First-principles data

Ca4Cu5Sn2Zn (No. 38) / PBEsol / near-Fermi-level density of states (DOS, window half-width ≈ 0.4 eV): 0.437 states/eV per atom